Simulation summary

Formula  Space group  Method  Result
Sc₂GaAl₃  Pmm2, #25  r2SCAN  L* 76; CIELAB a* (+ red, − green) 3; CIELAB yellow-blue coordinate b* -2; CIELAB chroma C* 4
Sc₃Pt₄In₄  Immm, #71  r2SCAN  ωp 3.75 eV; rms electron group velocity at EF 5.70 ×10⁵ m/s; λ × ρ0 21.4 ×10⁻¹⁶ Ω m²; smallest intraband plasma frequency 2.68 eV; largest intraband plasma frequency 4.78 eV; product of resistivity and electron mean free path along the most favourable axis 12.6 ×10⁻¹⁶ Ω m²
Y₂HfAlN  P4/mmm, #123  r2SCAN  mean Bader atomic volume of yttrium 16.2 Å³; mean Bader atomic volume of hafnium 21.2 Å³; mean Bader atomic volume of aluminum 32.6 Å³; mean Bader atomic volume of nitrogen 13.9 Å³
Ag₃Pd₃IrO₈  C2/m, #12  r2SCAN  ωp 0.80 eV; rms electron group velocity at EF 1.25 ×10⁵ m/s; λ × ρ0 102 ×10⁻¹⁶ Ω m²; smallest intraband plasma frequency 0.64 eV; largest intraband plasma frequency 0.99 eV; product of resistivity and electron mean free path along the most favourable axis 68.7 ×10⁻¹⁶ Ω m²